Simulation summary

Formula & Space group & System & Functional & Remark & Result \\
\hline
beryllium copper tin selenide BeCu2SnSe4 & Aem2 & - & HSE & - & D(E) averaged from about 0.4 eV below to about 0.4 eV above EF 0.080 states/eV per atom \\
intermetallic Co3Ni5Al4 & P3m1 & - & r²SCAN & - & D(E) averaged from about 0.4 eV below to about 0.4 eV above EF 0.631 states/eV per atom; spin polarisation in the vicinity of the Fermi level -32.49 %; max. atomic spin moment ms 1.949 μB \\
scandium chromium boride ScCr2B6 & P6/mmm & - & r2SCAN+rVV10 & - & D(E) averaged from about 0.4 eV below to about 0.4 eV above EF 0.366 states/eV per atom; spin polarisation in the vicinity of the Fermi level 53.96 %; max. atomic spin moment ms 2.104 μB \\
Cu2CdGeSe2Te2 & P1 & P1 order with 50% unlike pairs & r²SCAN & - & D(E) averaged from about 0.4 eV below to about 0.4 eV above EF 0.332 states/eV per atom; energy relative to the C2 ordering 69.22 meV per atom \\
MnNi5Ga6 & Immm & - & HSE & not the ground state & D(E) averaged from about 0.4 eV below to about 0.4 eV above EF 0.312 states/eV per atom; spin polarisation in the vicinity of the Fermi level -20.03 %; max. atomic spin moment ms 3.650 μB \\
intermetallic Au7AgCuSn3 & Imm2 & - & BLYP & - & D(E) averaged from about 0.4 eV below to about 0.4 eV above EF 0.304 states/eV per atom \\
HfZr3STe7 & P3m1 & +1.6% biaxial strain in the (0001) plane & r²SCAN & - & D(E) averaged from about 0.4 eV below to about 0.4 eV above EF 0.228 states/eV per atom \\
scandium titanium ruthenium boride ScTiRu6B & P4/nmm & - & GGA-PBEsol & - & D(E) averaged from about 0.4 eV below to about 0.4 eV above EF 1.175 states/eV per atom; energy relative to the F-43m ordering -16.19 meV per atom \\
Ti2W3O12 & Pbcn & on the lattice of In2W3O12 & GGA-PBEsol & - & D(E) averaged from about 0.4 eV below to about 0.4 eV above EF 0.380 states/eV per atom; spin polarisation in the vicinity of the Fermi level 67.10 %; max. atomic spin moment ms 0.606 μB \\
lead yttrium iron oxide Pb2YFe3O8 & P4/mmm & on the lattice of Ba2YFe3O8 & GAM & - & D(E) averaged from about 0.4 eV below to about 0.4 eV above EF 0.260 states/eV per atom; spin polarisation in the vicinity of the Fermi level -52.70 %; max. atomic spin moment ms 3.959 μB \\
intermetallic NbCo6Cu5 & Cmmm & - & r²SCAN & doubtful: it relaxed to a cell whose proportions differ from the given one's by over 8% & D(E) averaged from about 0.4 eV below to about 0.4 eV above EF 0.674 states/eV per atom; spin polarisation in the vicinity of the Fermi level -40.00 %; G_VRH 52.77 GPa; modulus of elasticity (Hill average) 143.8 GPa; max. atomic spin moment ms 1.818 μB; νH 0.363 \\
intermetallic Cu3Ag2Zn & Cmmm & on the lattice of Au3Ag2Zn & GGA-PBEsol & - & D(E) averaged from about 0.4 eV below to about 0.4 eV above EF 0.320 states/eV per atom \\